Calculated properties

1. 6H-perovskite LiBa3Os2O9: DFT (r2SCAN) site moments (Os) 0.63 μB
2. K2MgRh2O6 (R-3): DFT (r2SCAN) site moments (Rh) 0.54 μB, site moments (O) 0.11 μB
3. Fe5Pt6Al (Cmmm): DFT (r2SCAN) site moments (Al) -0.05 μB
4. Co3Pt (Pmmm): DFT (r2SCAN) site moments (Pt) 0.37 μB
5. Sr2NpPuN4 (P2/m): DFT (r2SCAN) site moments (Np) 2.63 μB, site moments (Pu) 3.83 μB
6. NiMn5S8 (F-43m): DFT (r2SCAN) site moments (Ni) -1.11 μB
7. Fe2Ni9Ga (P4/mmm): DFT (r2SCAN) site moments (Fe) 3.19 μB
8. KNaWBr6 (P-31c): r2SCAN+U+rVV10 site moments (W) 1.42 μB
9. Tl3Cu2ZnF9 (P-3m1): DFT (r2SCAN) site moments (Cu) 0.76 μB
10. Fe4Co (I4/m): DFT (r2SCAN) site moments (Fe) 2.82 μB, site moments (Co) 1.92 μB
11. Pa2O4F (R-3m): DFT (r2SCAN) site moments (Pa) 0.40 μB
12. Li2TlMnCl8 (P-1): r2SCAN+U site moments (Mn) 3.81 μB